Computed values

With HSE06 hybrid DFT, we obtain for interstitial H near the Si(001)/SiO2 interface (7.1 Å into the Si from interface 1, bonded to 2 Si at charge +1, bonded to 1 Si at charge -1) (remark: one site in one model; a metastable level; this method missed its lab check) a vertical transition level relative to the Si valence band maximum, q = +1 → 0 of 1.01 eV, an E(q = 0, geometry of q = +1) − E(q = 0, relaxed geometry) of 0.08 eV, a vertical transition level relative to the Si valence band maximum, q = 0 → +1 of 0.84 eV, an E(q = +1, geometry of q = 0) − E(q = +1, relaxed geometry) of 0.08 eV and a ΔQ (+1/0) of 1.1 amu^½ Å.